DFT results

r2SCAN gives the 119Sn Mössbauer spectrum of TbAuSn [P6₃mc] a δ(Sn) relative to CaSnO₃ or SnO₂ of 1.70 mm/s, a Mössbauer quadrupole splitting of tin of -0.72 mm/s, an electric field gradient (EFG) V_zz at tin nuclei of 8.69 ×10²¹ V/m² and a η of the EFG at Sn of 0.00.
r2SCAN+rVV10 shifted to the HSE06 gap gives Cs3Y2BiSe6 [C2/m] a direct absorption edge (α = 1 μm⁻¹) of 3.39 eV, a theoretical E_onset − E_g of 0.40 eV, a direct absorption edge (α = 10 μm⁻¹) of 3.56 eV, a direct contribution to the absorption coefficient at 589 nm of 0.00 per μm and a photovoltaic efficiency limit of a 0.5 μm film from direct optical transitions of 1.6 %.